Relaxed structures from a DFT study of interstitial H near the interface of HfO2/SiO2 on Si(110)

They can include metastable forms and reference structures, such as a clean host or a free molecule. Learned potentials proposed many of the starting structures, and made any amorphous part.

A periodic cell (H5Hf34O130Si122, net moment 1 μB), relaxed in r2SCAN:
291
Lattice="10.8885 0 0 0 11.549 0 -0.6497 0.8591 35.8661" pbc="T T T"
Si 2.398 5.852 0.154
Si 6.708 7.971 0.242
Si 2.538 9.863 0.238
Si 6.754 3.957 0.326
Si 8.016 5.994 0.254
Si 1.177 7.908 0.306
Si 7.903 10.03 0.326
Si 1.224 0.226 0.545
Si 6.494 0.369 0.509
Si 8.095 2.044 0.498
Si 2.582 2.132 0.451
Si 1.101 3.937 0.506
Si 3.925 5.965 2.063
Si 5.302 7.91 2.166
Si 3.879 9.8 2.212
Si 5.35 4.069 2.254
Si 9.331 5.978 2.253
Si 10.722 7.912 2.271
Si 9.326 9.847 2.258
Si 5.175 0.202 2.386
Si 10.76 0.167 2.438
Si 9.428 2.093 2.399
Si 3.929 2.179 2.358
Si 10.686 4.051 2.412
Si 2.594 5.993 4.095
Si 6.607 7.892 4.149
Si 6.634 0.177 4.227
Si 7.973 2.112 4.239
Si 6.656 4.07 4.209
Si 7.998 5.997 4.188
Si 1.186 7.893 4.2
Si 2.566 9.796 4.191
Si 7.992 9.804 4.202
Si 1.242 0.187 4.293
Si 2.543 2.157 4.254
Si 1.214 4.096 4.261
Si 5.285 0.191 6.142
Si 3.948 2.132 6.138
Si 5.29 4.063 6.124
Si 10.705 4.097 6.145
Si 3.902 5.968 6.087
Si 9.345 6.013 6.123
Si 5.273 7.884 6.093
Si 10.739 7.906 6.143
Si 3.931 9.808 6.124
Si 9.359 9.825 6.139
Si 10.724 0.209 6.156
Si 9.361 2.146 6.154
Si 7.989 5.985 8.042
Si 6.606 7.891 8.027
Si 1.236 11.735 8.029
Si 6.636 0.212 8.068
Si 2.62 2.101 8.072
Si 8.009 2.141 8.102
H 0.054 2.701 8.077
Si 1.132 3.934 8.14
Si 6.635 4.054 8.058
Si 2.559 5.94 8.06
Si 1.22 7.886 8.061
Si 2.58 9.805 8.065
Si 7.974 9.813 8.063
Si 9.405 6.013 9.919
Si 5.238 7.876 9.949
Si 10.699 11.743 9.869
Si 3.908 2.133 10.035
Si 9.4 2.137 10.033
Si 5.314 4.027 10.01
Si 3.902 5.917 10.03
Si -0.14 7.928 9.975
Si 3.908 9.823 10.034
Si 9.351 9.828 9.979
Si 5.277 11.746 9.991
Si -0.177 4.093 10.135
Si 6.853 4.018 11.82
Si 8.085 5.996 11.819
Si 6.694 7.873 11.783
Si 1.118 11.736 11.757
Si 2.364 2.173 11.854
Si 1.243 7.873 11.884
Si 8.032 9.817 11.948
Si 6.665 11.762 11.879
Si 8.103 2.049 11.999
Si 2.548 5.948 11.999
Si 2.521 9.849 11.978
Si 1.035 4.081 12.166
Si 5.366 4.098 13.541
Si 5.143 0.438 13.629
Si 3.822 2.342 13.607
Si 5.38 8.007 13.686
Si -0.129 11.714 13.712
Si 4.069 6.009 13.814
Si 9.286 6 13.823
Si -0.067 7.786 13.799
Si 4.093 9.923 13.762
Si 9.494 9.688 13.85
Si 9.223 1.898 14.128
Si 10.448 3.993 14.176
O 1.242 11.851 14.679
H 5.849 0.716 14.883
H 8.294 6.221 14.913
O 6.366 8.33 14.962
O 3.271 2.783 15.136
O 5.622 3.948 15.213
O 0.851 7.81 15.2
O 3.498 5.478 15.304
O 8.762 9.337 15.297
O 8.239 1.478 15.413
O 3.851 9.697 15.39
O 0.265 4.229 15.679
Si 4.095 4.03 15.854
Si 7.278 9.226 15.941
O 6.842 10.785 16.116
Si 1.252 11.539 16.254
O 0.426 10.155 16.407
Si 7.61 0.58 16.634
Si 0.923 8.624 16.587
Si 3.444 9.914 16.917
O 2.697 11.357 16.946
O 0.499 1.16 17.012
Si -0.121 4.506 17.213
O 2.414 8.685 17.22
O 4.039 3.92 17.444
O 9.414 5.396 17.362
O 7.192 8.487 17.36
O 6.525 1.411 17.534
O 8.786 11.647 17.647
O -0.057 8.015 17.69
O 1.074 5.256 18.014
O 10.415 3.174 18.055
O 4.535 9.929 18.114
Si 0.475 1.93 18.409
O 7.054 5.882 18.645
Si 8.645 5.758 18.716
O 1.935 2.313 19.015
Si 6.511 1.801 19.117
O 8.983 7.332 19.179
Hf 6.853 7.936 19.19
Si 10.482 8.005 19.247
O 7.31 3.164 19.347
Hf 3.649 3.717 19.36
Hf 9.12 11.134 19.504
O -0.109 1.01 19.647
Si 1.259 5.553 19.62
O 4.773 7.905 19.669
Si 4.228 9.483 19.666
O 5.002 2.058 19.757
O 2.845 5.588 19.86
O 7.714 9.623 19.891
O 7.257 0.612 19.981
O 0.593 6.993 20.005
O 10.382 9.448 19.975
O 9.002 4.986 20.096
O 2.731 9.804 20.13
O 0.586 4.373 20.491
O 5.026 4.776 20.508
Hf 7.002 4.55 20.732
O 5.229 10.12 20.764
O 6.704 6.719 21.018
Hf 1.614 1.466 21.077
O 2.996 2.961 21.149
Hf 4.487 6.636 21.42
O 9.037 11.295 21.542
Hf 6.914 10.764 21.619
O 3.18 12.032 21.792
Hf 10.1 4.663 21.933
Hf 4.592 2.108 21.988
O 3.088 7.965 22.021
O 0.726 11.202 21.995
O 6.394 3.058 22.063
O 9.549 7.443 22.094
Hf 2.49 9.998 22.143
Hf 9.996 9.432 22.237
O 8.077 5.024 22.539
O 7.8 9.21 22.607
O 5.659 12.012 22.632
O 9.449 2.874 22.687
O 1.017 2.166 22.831
O 3.401 5.575 22.803
Hf 7.737 7.125 22.817
O 0.522 5.549 23.005
O 0.948 8.783 22.951
O 5.606 7.403 23.105
Hf 10.141 0.88 23.232
Hf 1.785 6.982 23.46
O 3.759 2.89 23.732
Hf 7.583 2.913 23.752
O 3.786 10.022 23.76
O 8.234 0.976 23.892
O 9.797 10.492 23.898
O 5.982 4.686 24.448
Hf 4.016 4.833 24.539
Hf 4.881 8.495 24.623
O 6.29 10.129 24.626
Hf 4.971 11.681 24.581
Hf 1.907 2.297 24.746
O 6.052 1.879 24.797
O 8.339 6.735 24.758
O 3.333 7.127 24.839
O 0.186 1.15 25.013
O 3.128 0.769 25.26
O 2.078 4.279 25.273
O 0.685 6.815 25.367
Hf 8.279 10.544 25.407
O 7.963 3.523 25.65
Hf 7.153 5.45 26.016
O 5.867 7.087 26.001
O 9.72 9.225 26.009
Hf 9.798 7.345 26.127
O 8.87 12.035 26.488
O 4.512 9.242 26.602
O 5.271 11.81 26.64
Hf 6.45 2.346 26.741
O 3.891 5.417 26.65
Hf 1.747 5.679 26.807
O 1.597 2.051 26.887
O 7.372 9.828 27.069
Hf -0.108 12.07 27.05
O 4.401 2.569 27.178
O 8.577 6.145 27.337
Hf 3.255 0.797 27.413
O 6.232 4.278 27.405
O 1.739 10.841 27.377
Hf 4.46 7.342 27.462
O 0.139 4.667 27.566
O 2.447 7.55 27.608
Hf 5.733 10.207 27.924
O -0.122 7.413 27.991
Hf 1.12 9.044 28.262
Hf 4.395 4.18 28.416
O 6.805 1.653 28.527
O -0.432 1.755 28.49
O 2.456 4.56 28.478
O -0.509 10.452 28.464
Hf 1.036 3.045 28.702
O 5.357 8.502 28.942
Hf 9.77 5.673 28.98
O 4.9 6.059 29.029
O 4.297 11.439 29.019
O 2.635 1.836 29.264
O 8.024 11.293 29.645
O 8.251 4.625 29.732
Si 9.489 10.63 29.816
Si 7.303 1.161 29.97
O 0.191 4.338 30.132
O 1.733 8.978 30.074
O 4.69 3.293 30.303
O 9.177 9.155 30.296
Hf 4.104 1.141 30.594
O 8.342 2.191 30.629
Hf 5.353 7.212 30.638
O 9.75 6.738 30.653
O 6.029 0.912 30.926
O -0.49 11.459 30.859
O 7.221 7.513 31.048
Si 8.17 3.741 31.075
Si 8.78 7.894 31.197
O 3.989 8.401 31.372
Si 2.394 8.481 31.484
O 0.422 2.297 31.621
Si 0.051 3.884 31.7
Si 5.188 4.04 31.707
O 4.817 5.586 31.71
O 6.785 3.897 31.886
O 1.801 7.023 31.874
Si -0.234 0.88 32.109
O 9.391 4.075 32.115
O 3.278 11.759 32.11
O 1.106 4.644 32.658
O 9 8.354 32.735
O 1.985 9.487 32.672
O 4.415 3.081 32.794
O 9.271 1.104 32.911
Si 2.268 11.011 33.128
O 0.843 11.764 33.097
Si 1.292 6.19 33.152
O -0.175 6.632 33.637
Si 9.584 7.687 34.063
Si 4.347 3.044 34.425
O 2.278 6.41 34.445
Si 8.958 1.153 34.486
O 2.746 10.942 34.689
O 8.128 2.491 34.896
O 2.803 3.055 34.904
O 5.108 4.398 34.925
O 8.423 6.885 34.856
H 5.15 8.807 34.921
O 8.188 11.327 34.892
O 5.03 1.678 34.984
O -0.635 8.837 34.986
O -0.511 1.277 35.212
H -0.487 4.62 35.228

A periodic cell (H5Hf34O130Si122, charge -1), relaxed in r2SCAN:
291
Lattice="10.8885 0 0 0 11.549 0 -0.6497 0.8591 35.8661" pbc="T T T"
Si 2.398 5.85 0.181
Si 2.531 9.868 0.248
Si 6.752 3.96 0.333
Si 8.021 5.995 0.262
Si 1.177 7.907 0.319
Si 6.713 7.973 0.255
Si 7.907 10.035 0.336
Si 1.223 0.235 0.548
Si 6.499 0.375 0.52
Si 2.582 2.14 0.466
Si 8.102 2.054 0.506
Si 1.1 3.943 0.556
Si 3.919 5.964 2.086
Si 5.294 7.91 2.169
Si 3.881 9.803 2.209
Si 5.346 4.067 2.261
Si 9.344 5.965 2.252
Si 10.719 7.911 2.279
Si 9.331 9.852 2.263
Si 5.169 0.209 2.388
Si 10.759 0.176 2.44
Si 9.441 2.112 2.4
Si 3.916 2.184 2.379
Si 10.721 4.056 2.492
Si 2.561 5.948 4.111
Si 6.608 7.898 4.144
Si 6.627 0.177 4.227
Si 7.974 2.102 4.226
Si 6.662 4.069 4.214
Si 7.999 6.006 4.176
Si 1.199 7.885 4.198
Si 2.565 9.797 4.184
Si 7.991 9.807 4.203
Si 1.257 0.196 4.285
Si 2.507 2.202 4.266
Si 1.123 4.104 4.444
Si 5.278 0.195 6.145
Si 10.724 0.175 6.136
Si 3.933 2.132 6.134
Si 9.339 2.067 6.142
Si 5.282 4.061 6.125
Si 3.916 5.982 6.072
Si 9.329 6.039 6.106
Si 5.28 7.893 6.089
Si 10.742 7.899 6.13
Si 3.932 9.812 6.116
Si 9.36 9.804 6.14
Si 10.515 4.062 6.506
H 9.53 4.039 7.842
Si 1.226 0.199 8.018
Si 6.646 4.055 8.045
Si 7.989 5.992 8.03
Si 6.605 7.891 8.031
Si 6.629 0.213 8.07
Si 2.601 2.124 8.071
Si 8.009 2.136 8.086
Si 2.607 5.971 8.061
Si 1.228 7.896 8.054
Si 2.58 9.821 8.059
Si 7.966 9.812 8.059
Si 1.275 4.05 8.173
Si 9.42 5.993 9.894
Si 10.699 11.732 9.863
Si 3.907 2.13 10.027
Si 9.412 2.13 9.999
Si 5.316 4.027 9.994
Si 3.93 5.938 10.034
Si -0.139 7.916 9.967
Si 5.249 7.896 9.958
Si 3.904 9.827 10.036
Si 9.355 9.818 9.966
Si 5.273 11.743 9.988
Si -0.148 4.074 10.067
Si 1.125 11.738 11.749
Si 6.862 4.023 11.805
Si 8.102 5.999 11.797
Si 6.711 7.879 11.781
Si 2.373 2.174 11.854
Si 1.246 7.869 11.876
Si 8.042 9.825 11.939
Si 6.679 11.771 11.864
Si 8.123 2.057 11.976
Si 2.55 5.941 11.988
Si 2.519 9.848 11.974
Si 1.031 4.074 12.133
Si 5.379 4.097 13.532
Si 5.16 0.437 13.618
Si 3.835 2.34 13.603
Si 5.386 8.005 13.677
Si 4.099 9.925 13.745
Si -0.125 11.712 13.702
Si 4.073 6.006 13.801
Si 9.291 5.995 13.81
Si -0.068 7.785 13.786
Si 9.496 9.689 13.836
Si 9.233 1.903 14.111
Si 10.465 3.993 14.155
O 1.244 11.84 14.682
H 5.86 0.702 14.879
H 8.302 6.213 14.906
O 6.353 8.332 14.974
O 3.29 2.777 15.143
O 5.638 3.954 15.211
O 0.846 7.818 15.198
O 3.508 5.479 15.302
O 8.762 9.344 15.291
O 8.249 1.479 15.408
O 3.851 9.714 15.382
O 0.271 4.23 15.674
Si 4.109 4.033 15.843
Si 7.281 9.228 15.931
O 6.845 10.784 16.133
Si 1.25 11.538 16.254
O 0.42 10.159 16.434
Si 7.614 0.588 16.623
Si 0.925 8.627 16.582
Si 3.445 9.918 16.905
O 0.502 1.165 17.011
O 2.692 11.357 16.957
Si -0.117 4.507 17.202
O 2.419 8.686 17.214
O 4.052 3.928 17.442
O 9.42 5.4 17.365
O 7.203 8.488 17.358
O 6.531 1.419 17.53
O -0.045 8.008 17.694
O 8.786 11.661 17.651
O 1.077 5.253 18.017
O 10.417 3.181 18.058
O 4.536 9.929 18.108
Si 0.476 1.935 18.404
O 7.059 5.882 18.65
Si 8.651 5.761 18.715
O 1.937 2.32 19.015
Si 6.515 1.804 19.11
O 8.985 7.336 19.181
Hf 6.856 7.94 19.178
Si 10.486 8.005 19.245
Hf 3.651 3.719 19.346
O 7.314 3.166 19.351
Hf 9.124 11.139 19.497
O -0.105 1.017 19.648
Si 1.259 5.551 19.62
O 4.775 7.907 19.668
Si 4.227 9.484 19.657
O 5.005 2.062 19.754
O 2.845 5.59 19.862
O 7.715 9.626 19.89
O 7.258 0.616 19.98
O 0.589 6.988 20.012
O 10.384 9.448 19.976
O 9.005 4.991 20.099
O 2.73 9.802 20.127
O 0.589 4.37 20.495
O 5.026 4.778 20.504
Hf 7.002 4.555 20.729
O 5.225 10.124 20.758
O 6.701 6.721 21.019
Hf 1.614 1.476 21.073
O 2.998 2.966 21.146
Hf 4.486 6.637 21.412
O 9.037 11.299 21.54
Hf 6.912 10.767 21.608
O 3.179 12.036 21.785
Hf 10.099 4.667 21.931
Hf 4.592 2.111 21.981
O 3.087 7.967 22.018
O 0.726 11.207 21.994
O 6.393 3.063 22.063
O 9.546 7.447 22.096
Hf 2.49 10.002 22.136
Hf 9.994 9.436 22.233
O 8.076 5.027 22.539
O 7.798 9.215 22.606
O 5.658 12.013 22.629
O 9.449 2.877 22.685
O 1.017 2.169 22.832
O 3.4 5.578 22.802
Hf 7.732 7.129 22.814
O 0.947 8.787 22.946
O 0.52 5.554 23.005
O 5.603 7.409 23.106
Hf 10.141 0.882 23.228
Hf 1.784 6.986 23.455
O 3.756 2.892 23.731
Hf 7.583 2.917 23.749
O 3.784 10.026 23.757
O 8.235 0.98 23.891
O 9.798 10.495 23.896
O 5.976 4.69 24.446
Hf 4.01 4.834 24.538
Hf 4.877 8.499 24.622
O 6.286 10.133 24.625
Hf 4.97 11.684 24.578
Hf 1.906 2.297 24.748
O 6.049 1.883 24.791
O 8.334 6.736 24.755
O 3.329 7.134 24.837
O 0.185 1.151 25.012
O 3.128 0.769 25.261
O 2.074 4.28 25.273
O 0.685 6.815 25.364
Hf 8.277 10.545 25.401
O 7.958 3.527 25.647
Hf 7.148 5.455 26.014
O 5.862 7.091 26
O 9.714 9.222 26.001
Hf 9.796 7.343 26.122
O 8.87 12.033 26.485
O 3.885 5.422 26.649
O 4.51 9.247 26.605
O 5.274 11.816 26.64
Hf 6.44 2.352 26.737
Hf 1.742 5.68 26.809
O 1.594 2.05 26.889
Hf -0.109 12.071 27.05
O 7.369 9.828 27.061
O 4.392 2.575 27.173
O 8.574 6.145 27.332
Hf 3.254 0.799 27.417
O 6.224 4.285 27.4
O 1.736 10.842 27.38
Hf 4.458 7.346 27.464
O 0.137 4.666 27.565
O 2.445 7.553 27.609
Hf 5.735 10.208 27.928
O -0.123 7.412 27.983
Hf 1.113 9.043 28.265
Hf 4.392 4.181 28.421
O 6.794 1.676 28.527
O -0.438 1.757 28.486
O 2.452 4.557 28.477
O 10.372 10.45 28.46
Hf 1.031 3.044 28.711
O 5.365 8.502 28.941
Hf 9.765 5.673 28.981
O 4.894 6.061 29.029
O 4.297 11.443 29.017
O 2.63 1.834 29.263
O 8.006 11.301 29.614
O 8.246 4.624 29.728
Si 9.468 10.629 29.806
Si 7.295 1.169 29.964
O 0.186 4.346 30.13
O 1.715 8.966 30.077
O 4.681 3.294 30.305
O 9.131 9.157 30.276
Hf 4.098 1.143 30.603
O 8.337 2.192 30.623
O 9.741 6.75 30.638
Hf 5.345 7.208 30.646
O 6.025 0.911 30.922
O -0.521 11.458 30.853
Si 8.164 3.742 31.074
O 7.213 7.502 31.066
Si 8.77 7.899 31.201
O 3.976 8.397 31.359
Si 2.38 8.471 31.491
O 0.406 2.295 31.594
Si 0.046 3.884 31.7
Si 5.179 4.035 31.717
O 4.807 5.582 31.709
O 6.778 3.897 31.878
O 1.794 7.013 31.883
Si -0.25 0.881 32.103
O 9.385 4.079 32.108
O 3.274 11.749 32.103
O 1.104 4.637 32.655
O 9.016 8.368 32.726
O 1.978 9.486 32.669
O 4.41 3.074 32.797
O 9.262 1.112 32.91
Si 2.26 11.009 33.132
O 0.838 11.764 33.072
Si 1.28 6.182 33.168
O -0.198 6.615 33.619
Si 9.581 7.686 34.064
Si 4.348 3.046 34.439
Si 8.96 1.159 34.495
O 2.26 6.407 34.454
O 2.734 10.946 34.685
O 8.402 6.899 34.835
O 8.133 2.498 34.897
O 2.804 3.065 34.911
O 5.118 4.402 34.913
H 5.168 8.807 34.922
O 8.192 11.332 34.894
O 5.035 1.68 34.986
O -0.621 8.828 34.978
O -0.496 1.28 35.193
H -0.493 4.638 35.278

A periodic cell (H5Hf34O130Si122, charge -1), relaxed in r2SCAN:
291
Lattice="10.8885 0 0 0 11.549 0 -0.6497 0.8591 35.8661" pbc="T T T"
Si 2.404 5.854 0.17
Si 6.714 7.969 0.247
Si 2.539 9.863 0.249
Si 6.752 3.955 0.328
Si 8.019 5.991 0.263
Si 1.177 7.908 0.318
Si 7.907 10.03 0.328
Si 1.224 0.228 0.545
Si 6.499 0.368 0.511
Si 8.102 2.046 0.49
Si 2.585 2.133 0.458
Si 1.107 3.941 0.525
Si 3.93 5.965 2.074
Si 5.309 7.907 2.172
Si 3.886 9.796 2.213
Si 5.353 4.065 2.26
Si 9.332 5.973 2.26
Si 10.715 7.914 2.277
Si 9.322 9.85 2.262
Si 5.18 0.2 2.388
Si 10.759 0.168 2.435
Si 9.434 2.101 2.386
Si 3.93 2.176 2.364
Si 10.699 4.054 2.436
Si 2.585 5.993 4.099
Si 6.624 0.18 4.24
Si 7.976 2.102 4.219
Si 6.659 4.067 4.219
Si 8.006 5.996 4.203
Si 1.183 7.896 4.204
Si 6.613 7.893 4.157
Si 2.574 9.793 4.19
Si 7.989 9.809 4.209
Si 1.255 0.181 4.281
Si 2.536 2.163 4.255
Si 1.202 4.1 4.309
Si 10.728 0.169 6.134
Si 3.931 2.127 6.143
Si 9.391 2.097 6.097
Si 5.259 4.067 6.119
Si 3.905 5.992 6.082
Si 9.35 5.979 6.139
Si 5.276 7.903 6.098
Si 10.728 7.886 6.144
Si 3.942 9.832 6.123
Si 9.35 9.804 6.15
Si 5.305 0.208 6.182
Si 10.702 4.054 6.228
Si 1.22 0.201 8.024
Si 7.97 6.006 8.041
Si 6.623 7.931 8.024
Si 6.721 0.36 8.061
Si 2.575 2.138 8.069
Si 8.206 2.425 8.092
H 9.21 3.773 8.07
Si 1.202 4.048 8.136
Si 6.584 4.107 8.052
Si 2.573 5.962 8.063
Si 1.224 7.905 8.059
Si 2.582 9.829 8.063
Si 7.945 9.878 8.06
Si 9.406 5.987 9.902
Si 5.247 7.901 9.943
Si 10.702 11.715 9.88
Si 5.298 11.768 9.94
Si 3.895 2.132 10.023
Si 5.287 4.036 10.006
Si 3.911 5.948 10.034
Si -0.151 7.914 9.968
Si 3.923 9.85 10.028
Si 9.342 9.815 9.962
Si 9.431 2.107 10.077
Si -0.166 4.067 10.075
Si 6.853 4.024 11.805
Si 8.091 6.002 11.804
Si 6.701 7.881 11.778
Si 1.133 11.733 11.758
Si 2.369 2.177 11.854
Si 1.242 7.883 11.874
Si 8.029 9.83 11.935
Si 6.659 11.773 11.851
Si 8.104 2.052 12.008
Si 2.547 5.958 11.995
Si 2.533 9.852 11.971
Si 1.04 4.088 12.13
Si 5.372 4.101 13.534
Si 5.155 0.439 13.615
Si 3.83 2.342 13.605
Si 5.385 8.007 13.681
Si -0.129 11.713 13.703
Si 4.07 6.012 13.806
Si 9.289 5.999 13.811
Si -0.074 7.793 13.783
Si 9.486 9.694 13.834
Si 4.101 9.925 13.751
Si 9.226 1.904 14.122
Si 10.463 3.997 14.151
O 1.237 11.838 14.688
H 5.877 0.708 14.864
H 8.306 6.218 14.912
O 6.356 8.326 14.976
O 3.283 2.78 15.144
O 5.632 3.957 15.213
O 0.839 7.823 15.197
O 3.502 5.483 15.306
O 8.759 9.348 15.293
O 8.253 1.481 15.428
O 3.849 9.714 15.386
O 0.27 4.232 15.673
Si 4.104 4.036 15.844
Si 7.279 9.228 15.933
O 6.838 10.783 16.135
Si 1.244 11.536 16.259
O 0.414 10.159 16.442
Si 7.61 0.584 16.63
Si 0.92 8.627 16.583
Si 3.44 9.918 16.908
O 0.495 1.164 17.015
O 2.686 11.356 16.962
Si -0.117 4.508 17.201
O 2.414 8.685 17.215
O 4.047 3.929 17.443
O 9.42 5.401 17.367
O 7.203 8.49 17.361
O 6.525 1.413 17.538
O -0.048 8.004 17.695
O 8.779 11.651 17.659
O 1.077 5.252 18.018
O 10.416 3.183 18.059
O 4.532 9.928 18.112
Si 0.471 1.936 18.406
Si 8.65 5.76 18.716
O 7.058 5.88 18.653
O 1.934 2.318 19.016
Si 6.512 1.8 19.116
O 8.983 7.334 19.185
Hf 6.855 7.939 19.179
Si 10.485 8.004 19.247
Hf 3.648 3.718 19.346
O 7.313 3.162 19.355
Hf 9.123 11.136 19.503
Si 1.257 5.55 19.621
O -0.11 1.019 19.651
O 4.773 7.905 19.669
Si 4.225 9.483 19.659
O 5.002 2.06 19.758
O 2.844 5.59 19.865
O 7.712 9.623 19.899
O 7.255 0.613 19.987
O 0.587 6.987 20.014
O 10.382 9.446 19.979
O 9.004 4.988 20.1
O 2.727 9.798 20.128
O 0.588 4.369 20.497
O 5.024 4.776 20.505
Hf 7.001 4.553 20.73
O 5.221 10.121 20.762
O 6.699 6.718 21.022
Hf 1.612 1.475 21.073
O 2.995 2.965 21.148
Hf 4.484 6.634 21.41
O 9.035 11.295 21.546
Hf 6.909 10.763 21.612
O 3.177 12.034 21.785
Hf 10.098 4.664 21.932
Hf 4.59 2.109 21.978
O 3.086 7.965 22.021
O 0.724 11.205 21.995
O 6.391 3.062 22.066
O 9.544 7.444 22.099
Hf 2.487 10.001 22.136
Hf 9.991 9.433 22.237
O 8.074 5.024 22.541
O 7.797 9.213 22.615
O 5.655 12.013 22.63
O 9.446 2.874 22.687
O 1.015 2.169 22.831
O 3.398 5.576 22.802
Hf 7.73 7.126 22.816
O 0.945 8.784 22.948
O 0.518 5.552 23.007
O 5.601 7.405 23.107
Hf 10.139 0.88 23.228
Hf 1.783 6.984 23.456
O 3.756 2.889 23.731
Hf 7.581 2.913 23.75
O 3.78 10.025 23.757
O 8.232 0.976 23.892
O 9.801 10.495 23.9
O 5.977 4.686 24.449
Hf 4.011 4.831 24.536
Hf 4.874 8.497 24.62
O 6.281 10.133 24.627
Hf 4.964 11.684 24.577
Hf 1.903 2.297 24.745
O 6.05 1.879 24.796
O 8.333 6.727 24.757
O 3.327 7.131 24.839
O 0.184 1.152 25.012
O 3.122 0.77 25.26
O 2.074 4.279 25.272
O 0.683 6.814 25.366
Hf 8.273 10.546 25.4
O 7.958 3.523 25.649
Hf 7.147 5.451 26.017
O 5.863 7.09 26
O 9.701 9.216 26.001
Hf 9.793 7.338 26.124
O 8.87 12.034 26.483
O 3.888 5.417 26.648
O 4.505 9.244 26.602
O 5.262 11.813 26.638
Hf 6.443 2.347 26.74
Hf 1.743 5.678 26.806
O 1.594 2.053 26.889
Hf -0.11 12.073 27.049
O 7.365 9.84 27.067
O 4.396 2.572 27.178
O 8.572 6.143 27.336
Hf 3.251 0.8 27.416
O 6.229 4.278 27.407
O 1.736 10.842 27.377
Hf 4.456 7.344 27.46
O 0.137 4.669 27.566
O 2.443 7.549 27.607
Hf 5.726 10.21 27.924
O -0.129 7.416 27.988
Hf 1.115 9.044 28.263
Hf 4.392 4.182 28.42
O 6.803 1.646 28.521
O -0.439 1.76 28.485
O 2.452 4.558 28.477
O -0.513 10.452 28.458
Hf 1.031 3.045 28.71
O 5.356 8.503 28.938
Hf 9.766 5.675 28.984
O 4.896 6.061 29.026
O 4.293 11.443 29.019
O 2.63 1.836 29.265
O 8.023 11.292 29.643
O 8.247 4.625 29.731
Si 9.489 10.631 29.815
Si 7.302 1.16 29.967
O 0.187 4.346 30.13
O 1.727 8.972 30.071
O 4.688 3.295 30.303
O 9.178 9.157 30.296
Hf 4.101 1.145 30.602
O 8.339 2.192 30.621
O 9.743 6.742 30.649
Hf 5.35 7.211 30.64
O -0.488 11.465 30.849
O 6.027 0.91 30.921
O 7.218 7.52 31.043
Si 8.168 3.741 31.075
Si 8.777 7.899 31.203
O 3.984 8.401 31.362
Si 2.388 8.477 31.486
O 0.418 2.3 31.603
Si 0.051 3.888 31.701
Si 5.185 4.037 31.713
O 4.817 5.585 31.706
O 6.783 3.896 31.883
O 1.801 7.018 31.873
Si -0.234 0.883 32.105
O 9.389 4.076 32.11
O 3.283 11.75 32.107
O 1.109 4.644 32.653
O 8.997 8.357 32.737
O 1.981 9.488 32.665
O 4.411 3.075 32.791
O 9.272 1.102 32.904
Si 2.269 11.009 33.133
O 0.851 11.77 33.082
Si 1.288 6.19 33.16
O -0.188 6.625 33.616
Si 9.583 7.684 34.069
Si 4.347 3.042 34.432
O 2.27 6.417 34.446
Si 8.962 1.152 34.486
O 2.744 10.938 34.688
O 8.13 2.49 34.88
O 2.802 3.055 34.901
O 5.112 4.398 34.913
O 8.42 6.885 34.853
H 5.16 8.802 34.921
O 8.194 11.325 34.887
O 5.034 1.675 34.979
O -0.621 8.832 34.977
O -0.498 1.278 35.193
H -0.475 4.631 35.239
